Simulation summary

HSE gives YMoN3 [Pmc21] a calculated electronic band gap of 1.97 eV.

r²SCAN predicts that Fe4ZrSi3 [P4/mmm, #123] (remark: without LO-TO splitting) has a highest-frequency Γ mode without LO–TO splitting of 457 cm-1.

vdW-DF-cx predicts that BaAlSiN3 [P21, #4] has a conduction-band effective mass of 0.55 m₀.

HSE gives cadmium tin diarsenide [P-4m2, #115] (remark: doubtful: it includes the strain energy of another functional's geometry) a formation energy of -0.18 eV atom⁻¹. Experiment gives CdSnAs2 (I-42d) a formation enthalpy of -60.7 kJ/mol, or -0.157 eV/atom.

N12 gives Mg2CdZn3Se6 [P3m1] a DOS within ~0.4 eV of E_F of 0.220 states/eV per atom.

WC predicts that MgAl2O4 spinel [Fd-3m] (-1.5% uniaxial strain along [111]) has a calculated electronic band gap of 5.27 eV.

PET-MAD-S 1.6 (machine-learned potential) gives Hg3Mg5S5Se3 [P3m1] a formation energy of -1.08 eV atom⁻¹.

DFT-LDA predicts that FeCo2Sb [I4/mmm] (-1.5% biaxial strain in the (001) plane) has a net magnetization of 0.90 Bohr magnetons per atom.

GGA-PBEsol predicts that copper(II) stannate [Pnma, #62] has a mass density of 7.017 g/cm3, a mean nearest-neighbour distance of 1.995 angstrom, a lattice parameter a of 5.345 angstrom, a lattice parameter b of 7.647 angstrom, a unit-cell parameter c of 5.332 angstrom and an average of the 8 shortest interatomic distances from the Cu site of 2.379 angstrom.

HISS gives ordered Sn1.5Si1.5Pb [Amm2, #38] (under an applied pressure of 3 GPa) (remark: without LO-TO splitting) a highest-frequency Γ mode without LO–TO splitting of 443 cm-1.

HSE predicts that RbNa2TaSe4 [I-42m, #121] has a calculated minimum vertical band gap of 2.902 eV.

r²SCAN-L gives IrPt [Pmma, #51] a cell volume per atom of 15.2 Å^3/atom.

DFT-LDA predicts that ordered CsNa0.75Li0.25Se [I-42m, #121] has a formation energy of -1.31 eV atom⁻¹.

r²SCAN+D3(BJ) gives AgAuN4Te2 [P-1, #2] (uniaxial strain ε = -0.75% along [010]) a calculated minimum vertical band gap of 1.005 eV.

DFT-LDA predicts that KMg4PAs2 [P4/mmm, #123] has a cell volume per atom of 23.2 Å^3/atom.

vdW-DF2 gives ordered Mg0.8Cd0.2S0.2Se0.8 [Imm2, #44] a formation energy of -1.32 eV atom⁻¹.

r²SCAN predicts that Ru3CdSiGe [I4/mmm, #139] (same cell size and shape as Ru3ZnSiGe) (remark: without LO-TO splitting) has a highest-frequency Γ mode without LO–TO splitting of 377 cm-1.

r²SCAN gives ordered Al2Sn0.5Si0.5Te [I-4, #82] (remark: doubtful) a mean high-frequency relative permittivity of 10.54 and an orientationally averaged refractive index in the long-wavelength limit of 3.247.

PET-OMAD-S (machine-learned potential) gives ordered CuSn0.5Ge0.5P2 [I-4, #82] a lowest q = 0 optical phonon frequency ν_opt (minus sign if imaginary) of 84.94 cm-1.

PET-OMat-S (machine-learned potential) gives TiMo4 [R-3m] (remark: without LO-TO splitting) a highest-frequency Γ mode without LO–TO splitting of 270 cm-1.

r²SCAN+rVV10 predicts that 1T-chromium diselenide has a cell volume per atom of 20.3 Å^3/atom.

r²SCAN predicts that copper(I) arsenide [P6322, #182] has a calculated electronic band gap of 0.00 eV.

r²SCAN gives Ta2Sn [I4/mmm, #139] a lattice parameter a of 3.546 angstrom, a unit-cell parameter c of 9.073 angstrom, a mass density of 13.99 g/cm3 and a mean nearest-neighbour distance of 2.898 angstrom.

HSE03 predicts that RuCoNiAl3 [P4mm] (-2% biaxial strain in the (110) plane) has a cell volume per atom of 11.8 Å^3/atom.